Simulation summary

ZrPbSr2O6 (Fm-3m) by GGA-PBEsol (remark: without LO-TO splitting) => ω_max(Γ) 798 1/cm